Computed values

NiAu2As2 (space group P21/c) by r2SCAN+rVV10 → ΔHf -0.01 eV/atom
RbPbCl3 (space group Cmcm) by r2SCAN+rVV10 → ΔHf -1.80 eV/atom
Mo3B (space group P2/m) by r2SCAN → ΔHf -0.24 eV/atom
GaSnTaS5 (space group P-1) by r2SCAN+rVV10 → ΔHf -0.76 eV/atom